Formula, Case, Method, Remark, Result
amorphous Ga-Zn oxide (Ga:Zn = 5:1), "Ga atom (bonded to 4 O at 1.80 to 1.90 Å), defect-free, quenched sample 4", LAK on r²SCAN geometries, such values missed their lab check; a learned potential made the glass, NQCC C_Q for Ga-71 -30.8 MHz
amorphous 1:1:2 indium-gallium-zinc oxide, "Ga atom (bonded to 4 O; 2.74 Å from the defect) at interstitial H (charge -1; as a hydroxyl; nearest metals Zn at 2.5 Å, Zn at 2.6 Å, Ga at 2.7 Å, In at 2.9 Å and Zn at 3.0 Å)", LAK on r²SCAN geometries, "such values missed their lab check; a learned potential made the glass; metals trap two of the electrons, and in HSE06 such forms are almost never as stable as charge +1; includes a lasting rearrangement of the glass", NQCC C_Q for Ga-71 -7.9 MHz
amorphous Ga2O3, "Ga atom (bonded to 4 O; 3.28 Å from the defect) at interstitial H (charge -1; as H on metal; nearest metals Ga at 1.6 Å, Ga at 1.8 Å, Ga at 2.8 Å, Ga at 2.9 Å and Ga at 3.0 Å)", LAK on r²SCAN geometries, such values missed their lab check; a learned potential made the glass; usually not the lowest form at this charge, NQCC C_Q for Ga-71 -14.3 MHz
amorphous InGaO_x (In/Ga = 1/5), "Ga atom (bonded to 4 O; 3.47 Å from the defect) at interstitial H (charge -1; as a hydroxyl; nearest metals In at 2.5 Å, Ga at 2.6 Å, Ga at 2.6 Å, In at 3.0 Å and Ga at 3.2 Å)", LAK on r²SCAN geometries, "such values missed their lab check; a learned potential made the glass; metals trap two of the electrons, and in HSE06 such forms are almost never as stable as charge +1; the sign means little, as η is near 1", NQCC C_Q for Ga-71 -14.6 MHz
amorphous In-Ga-Zn oxide (In:Ga:Zn = 2:3:1), "Ga atom (bonded to 4 O at 1.81 to 1.89 Å) (the 3rd highest in coupling of 3 such), defect-free, quenched sample 4", r²SCAN with semicore states, such values missed their lab check; a learned potential made the glass, NQCC C_Q for Ga-71 -23.2 MHz
amorphous 1:2:1 indium-gallium-zinc oxide, "Ga atom (bonded to 5 O; 3.76 Å from the defect) at an O vacancy (charge 0; the missing O was bonded to 1 In and 2 Ga; nearest metals Ga at 1.4 Å, Ga at 1.5 Å, In at 3.3 Å, In at 3.4 Å and Ga at 3.5 Å)", LAK on r²SCAN geometries, "such values missed their lab check; a learned potential made the glass; includes a lasting rearrangement of the glass; the sign means little, as η is near 1", NQCC C_Q for Ga-71 -23.1 MHz
amorphous GaZnO_x (Ga/Zn = 2/1), "Ga atom (bonded to 4 O; 2.40 Å from the defect) at an O vacancy holding one H (charge +1; as H on metal; the missing O was bonded to 2 Ga and 2 Zn; nearest metals Zn at 1.9 Å, Ga at 1.9 Å, Zn at 2.4 Å, Ga at 2.4 Å and Zn at 3.4 Å)", LAK on r²SCAN geometries, such values missed their lab check; a learned potential made the glass, NQCC C_Q for Ga-71 22.8 MHz
amorphous 1:3:6 indium-gallium-zinc oxide, "Ga atom (bonded to 4 O; 3.81 Å from the defect) at interstitial H (charge -1; as a hydroxyl; nearest metals Ga at 2.5 Å, Zn at 2.7 Å, Ga at 2.8 Å, Zn at 2.9 Å and In at 2.9 Å)", DFT (r2SCAN), "such values missed their lab check; a learned potential made the glass; metals trap two of the electrons, and in HSE06 such forms are almost never as stable as charge +1; includes a lasting rearrangement of the glass", NQCC C_Q for Ga-71 12.3 MHz; EFG asymmetry parameter η 0.35
amorphous In-Ga oxide (In:Ga = 1:2), "Ga atom (with a share of the trapped electrons; neighbours O at 1.86, 2.02 and 2.02 Å; nearest metal In at 2.64 Å; 4.79 Å from the defect) at interstitial H (charge -1; as a hydroxyl; nearest metals Ga at 2.4 Å, Ga at 2.5 Å, Ga at 2.8 Å, In at 2.9 Å and In at 3.2 Å)", HSE06 on r²SCAN geometries, "such values missed their lab check; a learned potential made the glass; metals trap two of the electrons, and in HSE06 such forms are almost never as stable as charge +1; includes a lasting rearrangement of the glass", NQCC C_Q for Ga-71 -38.4 MHz; EFG asymmetry parameter η 0.08
amorphous InGaO_x (In/Ga = 1/1), "Ga atom (bonded to 5 O; 2.35 Å from the defect) at interstitial H (charge -1; as a hydroxyl; nearest metals Ga at 2.3 Å, Ga at 2.5 Å, In at 2.6 Å, Ga at 2.6 Å and In at 2.9 Å)", DFT (r2SCAN), "such values missed their lab check; a learned potential made the glass; metals trap two of the electrons, and in HSE06 such forms are almost never as stable as charge +1; includes a lasting rearrangement of the glass", NQCC C_Q for Ga-71 9.6 MHz; EFG asymmetry parameter η 0.63
amorphous In-Ga oxide (In:Ga = 2:1), "Ga atom (bonded to 5 O; 2.54 Å from the defect) at interstitial H (charge -1; as a hydroxyl; nearest metals Ga at 2.5 Å, In at 2.6 Å, In at 2.7 Å, Ga at 2.8 Å and In at 3.5 Å)", HSE06 on r²SCAN geometries, "such values missed their lab check; a learned potential made the glass; it may ionize in a larger cell; metals trap two of the electrons, and in HSE06 such forms are almost never as stable as charge +1", NQCC C_Q for Ga-71 -12.8 MHz
amorphous 1:4:1 indium-gallium-zinc oxide, "Ga atom (bonded to 5 O; 3.42 Å from the defect) at interstitial H (charge -1; as H on metal; nearest metals In at 1.8 Å, In at 3.0 Å, Ga at 3.1 Å, Ga at 3.2 Å and Ga at 3.2 Å)", LAK on r²SCAN geometries, such values missed their lab check; a learned potential made the glass; usually not the lowest form at this charge; includes a lasting rearrangement of the glass, NQCC C_Q for Ga-71 10.9 MHz
amorphous 1:3:2 indium-gallium-zinc oxide, "Ga atom (with a share of the trapped electrons; neighbours O at 1.83, 2.02 and 2.05 Å; nearest metal Zn at 2.37 Å; 1.56 Å from the defect) at an O vacancy holding one H (charge -1; as H on metal; the missing O was bonded to 2 Ga and 1 Zn; nearest metals Ga at 1.6 Å, Zn at 1.7 Å, Ga at 1.9 Å, Ga at 2.9 Å and Zn at 3.4 Å)", HSE06 on r²SCAN geometries, "such values missed their lab check; a learned potential made the glass; it may ionize in a larger cell; metals trap two of the electrons, and in HSE06 such forms are almost never as stable as charge +1", NQCC C_Q for Ga-71 -44.9 MHz; EFG asymmetry parameter η 0.17
amorphous GaZnO_x (Ga/Zn = 1/1), "Ga atom (bonded to 4 O at 1.82 to 1.88 Å) (the 2nd highest in coupling of 3 such), quenched structure 5, no defects", LAK on r²SCAN geometries, such values missed their lab check; a learned potential made the glass, NQCC C_Q for Ga-71 8.2 MHz
amorphous 3:1:1 indium-gallium-zinc oxide, "Ga atom (bonded to 5 O; 3.94 Å from the defect) at an O vacancy holding one H (charge -1; as H on metal; the missing O was bonded to 2 In and 2 Zn; nearest metals Zn at 1.9 Å, In at 2.2 Å, In at 2.3 Å, Zn at 2.3 Å and Zn at 3.0 Å)", HSE06 on r²SCAN geometries, "such values missed their lab check; a learned potential made the glass; it may ionize in a larger cell; metals trap two of the electrons, and in HSE06 such forms are almost never as stable as charge +1", NQCC C_Q for Ga-71 14.3 MHz